Computed values

* Ge₃P₄ in P-43m, temperature: 800, grain: 20: HSE c-axis κ_l at T = 800 K obtained by solving the BTE at the HSE06 level 8.58 W/m-K
* Sr6SnO8 in Fm-3m, start: r²SCAN: GW (G₀W₀@r²SCAN) calculated VBM–CBM gap 4.6 eV
* Ca₂Nb₂O₇ in P-1: r²SCAN a-axis lattice thermal conductivity at 300 K (r2SCAN, phonon BTE) 2.57 W/m-K, lattice thermal conductivity along the b axis at 300 K (BTE, r2SCAN) 2.55 W/m-K, lattice thermal conductivity along the c axis at 300 K (BTE, r2SCAN) 2.36 W/m-K, thermal-conductivity-weighted median phonon mean free path at 300 K from r2SCAN BTE calculations 14.7 nm, mean κ_lat at 300 K with no phonon–isotope scattering (r2SCAN phonon BTE) 2.56 W/m-K, Γ_4ph/Γ_total of heat-carrying phonons at 300 K (r2SCAN, BTE) 9.5 %
* NaClO₃ in P2₁3: HSE calculated VBM–CBM gap 7.5 eV
* (001)-oriented RuIr₂Te₆ surface in C2/m: r²SCAN workfunction 4.7 eV
* (021)-oriented Li₂ZrO₃ surface in C2/m: r²SCAN surface energy per unit area 0.9 J m⁻²
* ZrSi₂O₆ in C2/c: r²SCAN a-axis lattice thermal conductivity at 300 K (r2SCAN, phonon BTE) 8.19 W/m-K, lattice thermal conductivity along the b axis at 300 K (BTE, r2SCAN) 8.11 W/m-K, lattice thermal conductivity along the c axis at 300 K (BTE, r2SCAN) 12.09 W/m-K, thermal-conductivity-weighted median phonon mean free path at 300 K from r2SCAN BTE calculations 39.7 nm, mean κ_lat at 300 K with no phonon–isotope scattering (r2SCAN phonon BTE) 9.31 W/m-K, Γ_4ph/Γ_total of heat-carrying phonons at 300 K (r2SCAN, BTE) 13.8 %
* MgHg₃S₄ in P-43m: r²SCAN+rVV10 bulk modulus 61 GPa